Formula & Space group & System & Theory & Remark & Result \\
\hline
orthorhombic ordered Si0.5Ge0.5 & Fmmm, #69 & (010) face, hydrogen-terminated film, 14.3 Å thick & PBEsol & - & ionization potential (IP) 4.3 eV \\
orthorhombic ordered Sn0.5Si3.5Ge3C & Imm2, #44 & Sn_Si[0] (next to 4 Ge), simulation box of 32 atoms & BEEF-vdW & - & electronic density of states near the Fermi level (within about 0.4 eV) 0.202 states/eV per atom \\
tetragonal CsSrTeF & P4/nmm, #129 & - & vdW-DF3-opt2 & - & volume 31 Å³ per atom \\
CdZnSn2As4 & I-4 & - & PET-MAD-S 1.6 (machine-learned potential) & - & heat of formation -0.2 eV atom⁻¹ \\
Y3Zn2Ga & P-3m1 & neutral Zn vacancy, 36-atom cell & PBEsol & - & electronic density of states near the Fermi level (within about 0.4 eV) 0.826 states/eV per atom \\
orthorhombic ZrIrSi & Pnma, #62 & - & r2SCAN+rVV10 & - & heat of formation -1.2 eV atom⁻¹ \\
orthorhombic ordered In0.4Al0.6P0.4As0.6 & Imm2, #44 & Al_P[0] (next to 4 Al), relative to the pure elements, supercell of 30 atoms & r2SCAN & - & defect formation enthalpy ΔHf 4.1 eV \\
orthorhombic GaAlBAs3 & Imm2, #44 & (010) face, thickness t = 11.3 Å & HSE03 & - & electron affinity χ 4.4 eV \\
tetragonal Nb2Co2GaSb & I-42d, #122 & - & SevenNet-l3i5+D3(BJ) (machine-learned potential) & - & Hill-averaged shear modulus GH 39.81 GPa; isotropic Young's modulus in the Voigt–Reuss–Hill (VRH) scheme 111.1 GPa; stiffness matrix element C11 263.3 GPa; stiffness matrix element C12 132.0 GPa; stiffness matrix element C13 135.0 GPa; stiffness matrix element C33 262.8 GPa \\
Zr3ZnO & Cmcm & - & PBEsol & - & elastic Debye temperature θD 425.2 K \\
monoclinic YSc4AlN6 & C2/m, #12 & - & r2SCAN & doubtful & CBM effective mass 0.29 mₑ \\
monoclinic ordered Sr1.5Ca7.5BiTe8 & C2/m, #12 & middle pair & HSE06 & doubtful: a missing or small moment may come from starting with too little spin, or none & calculated largest eigenvalue gap in the neighborhood of the Fermi level 1.667 eV; calculated E_LUMO − E_HOMO 0.000 eV \\
perovskite InCrO3 & - & (001) face, thickness t = 10.3 Å & r2SCAN & not the ground state & calculated band gap Eg 0.9 eV \\
GaSiO3 & P-31m & (11-20) surface, 9.4 Å film & HSE06 & - & ionization potential (IP) 8.2 eV \\
tetragonal CaPd2In7 & I4/mmm, #139 & V_In[0] (10-fold site), simulation box of 30 atoms & vdW-DF-cx & - & electronic density of states near the Fermi level (within about 0.4 eV) 0.434 states/eV per atom \\
orthorhombic ordered CuIn0.25Ga0.25Al0.5S2 & Amm2, #38 & - & PBEsol & - & strong-absorption edge at α = 10 × 10⁴ cm⁻¹ 2.254 eV; reflectance R at λ = 589 nm 26.45 %; refractive index n (λ = 589 nm) 3.050; extinction coefficient κ (λ = 589 nm) 0.430; refractive index n (λ = 193 nm) 2.364; extinction coefficient κ (λ = 193 nm) 1.850 \\